| Crystal | Symmetry | Case | Theory | Remark | Result |
|---|---|---|---|---|---|
| trigonal HfMoN$_{2}$ | P$\bar{3}$m1, #164 | (0001) biaxial strain, ε = -3% | PBE | - | mean density of states in a window of roughly ±0.2 eV centred on E$_{F}$ 0.231 states/eV per atom; ⟨v$_{F}$⟩ 3.971 10⁵ m/s; E$_{strained}$ − E$_{unstrained}$ 36.69 meV per atom; direction-averaged in-plane stress σ$_{ip}$ (positive for tension) -18.85 GPa |
| FeNiN | P4/mmm | +1.5% biaxial strain in the (001) plane | r²SCAN | - | mean density of states in a window of roughly ±0.2 eV centred on E$_{F}$ 0.609 states/eV per atom; ⟨v$_{F}$⟩ 2.968 10⁵ m/s; spin polarization around the Fermi energy -14.91 %; maximum atom-resolved spin moment 2.927 μ_B |
| hexagonal Ba$_{2}$AgAuSb$_{2}$ | P$\bar{6}$m2, #187 | with the lattice vectors of Ba$_{2}$AgAuBi$_{2}$ | PBE | doubtful | mean density of states in a window of roughly ±0.2 eV centred on E$_{F}$ 0.029 states/eV per atom |
| trigonal TaWN$_{2}$ | P3m1, #156 | (11$\bar{2}$0) biaxial strain, ε = +3% | PBE | - | mean density of states in a window of roughly ±0.2 eV centred on E$_{F}$ 0.708 states/eV per atom; ⟨v$_{F}$⟩ 2.677 10⁵ m/s; E$_{strained}$ − E$_{unstrained}$ 23.35 meV per atom; direction-averaged in-plane stress σ$_{ip}$ (positive for tension) 10.81 GPa |
| hcp Ru | P63/mmc | - | PBEsol+SOC | - | mean density of states in a window of roughly ±0.2 eV centred on E$_{F}$ 0.775 states/eV per atom; ⟨v$_{F}$⟩ 6.959 10⁵ m/s |
| tetragonal TaNi$_{2}$ | I4/mmm, #139 | - | PBE | - | mean density of states in a window of roughly ±0.2 eV centred on E$_{F}$ 0.444 states/eV per atom; ⟨v$_{F}$⟩ 4.139 10⁵ m/s; direction-averaged Drude plasma frequency 4.129 eV; unscreened plasma energy in the basal plane 4.268 eV; unscreened plasma frequency along c 3.836 eV; ⟨ρλ⟩ (orientational average) 13.40 10⁻¹⁶ Ω m² |
| rhombohedral Li$_{4}$Mg$_{2}$PbSn | R$\bar{3}$m, #166 | -1.5% uniaxial strain parallel to [0001] | PBE | - | mean density of states in a window of roughly ±0.2 eV centred on E$_{F}$ 0.226 states/eV per atom; E$_{strained}$ − E$_{unstrained}$ 1.485 meV per atom; uniaxial stress (+ tensile, − compressive) -1.489 GPa |
| monoclinic Ni$_{4}$SiGe$_{3}$ | Pm, #6 | - | SCAN | - | mean density of states in a window of roughly ±0.2 eV centred on E$_{F}$ 0.267 states/eV per atom |
| Pd4AuCuSn2 | Amm2 | - | WC | - | mean density of states in a window of roughly ±0.2 eV centred on E$_{F}$ 0.408 states/eV per atom |
| rhombohedral Ga$_{2}$B$_{3}$N$_{4}$P | R3m, #160 | - | PBE+D3(BJ) | - | mean density of states in a window of roughly ±0.2 eV centred on E$_{F}$ 0.147 states/eV per atom |
| orthorhombic NbWMoSi$_{6}$ | Fmm2, #42 | (001) biaxial strain, ε = +2.4% | PBE | - | mean density of states in a window of roughly ±0.2 eV centred on E$_{F}$ 0.307 states/eV per atom; E$_{strained}$ − E$_{unstrained}$ 23.26 meV per atom; direction-averaged in-plane stress σ$_{ip}$ (positive for tension) 10.66 GPa |
| tetragonal Ca$_{2}$AuAgSb$_{4}$ | P$\bar{4}$m2, #115 | with the lattice vectors of La$_{2}$AuAgSb$_{4}$ | PBEsol | - | mean density of states in a window of roughly ±0.2 eV centred on E$_{F}$ 0.540 states/eV per atom |
| TiSe$_{2}$ | - | nanosheet | PBEsol | - | mean density of states in a window of roughly ±0.2 eV centred on E$_{F}$ 0.306 states/eV per atom; average in-plane Young's modulus of the sheet 61.59 N/m |
| tetragonal TiHfCN | P4/mmm, #123 | (100) biaxial strain, ε = -1.6% | WC | - | mean density of states in a window of roughly ±0.2 eV centred on E$_{F}$ 0.301 states/eV per atom; ⟨v$_{F}$⟩ 6.570 10⁵ m/s |
| trigonal RuCoNiSi$_{6}$ | P3m1, #156 | - | PBE | - | mean density of states in a window of roughly ±0.2 eV centred on E$_{F}$ 0.330 states/eV per atom |
| ReSeS | - | nanosheet | r²SCAN | - | mean density of states in a window of roughly ±0.2 eV centred on E$_{F}$ 0.728 states/eV per atom |
| trigonal ScLuTi$_{2}$O$_{6}$ | P$\bar{3}$m1, #164 | - | PBE | - | mean density of states in a window of roughly ±0.2 eV centred on E$_{F}$ 0.462 states/eV per atom; spin polarization around the Fermi energy 57.29 %; maximum atom-resolved spin moment 0.449 μ_B |
| tetragonal TiH$_{2}$ | I4/mmm, #139 | with the lattice vectors of ZrH$_{2}$ | r²SCAN | - | mean density of states in a window of roughly ±0.2 eV centred on E$_{F}$ 0.373 states/eV per atom; ⟨v$_{F}$⟩ 2.521 10⁵ m/s |
| rhombohedral CoMnO$_{3}$ | R$\bar{3}$, #148 | - | LDA | - | mean density of states in a window of roughly ±0.2 eV centred on E$_{F}$ 0.601 states/eV per atom; maximum atom-resolved spin moment 2.251 μ_B |
| hexagonal Ru$_{3}$Pt | P$\bar{6}$m2, #187 | (0001) biaxial strain, ε = -1.5% | revPBE | - | mean density of states in a window of roughly ±0.2 eV centred on E$_{F}$ 1.032 states/eV per atom |
| trigonal GaAlBi$_{2}$ | P3m1, #156 | -1.5% uniaxial strain parallel to [0001] | PW91 | - | mean density of states in a window of roughly ±0.2 eV centred on E$_{F}$ 0.036 states/eV per atom |
| L10 PtZn | - | 9 GPa | PBE | - | mean density of states in a window of roughly ±0.2 eV centred on E$_{F}$ 0.213 states/eV per atom; ⟨v$_{F}$⟩ 11.73 10⁵ m/s |
| TaRu2Al | P4/mmm | +1.8% shear strain between [100] and [001] | vdW-DF-C09 | - | mean density of states in a window of roughly ±0.2 eV centred on E$_{F}$ 0.232 states/eV per atom; ⟨v$_{F}$⟩ 4.649 10⁵ m/s; E$_{strained}$ − E$_{unstrained}$ 1.736 meV per atom; shearing stress (τ) 2.081 GPa |
| rhombohedral Fe$_{2}$PtNi | R$\bar{3}$m, #166 | - | PW91 | - | mean density of states in a window of roughly ±0.2 eV centred on E$_{F}$ 0.874 states/eV per atom; ⟨v$_{F}$⟩ 3.544 10⁵ m/s; spin polarization around the Fermi energy -60.63 %; maximum atom-resolved spin moment 2.729 μ_B |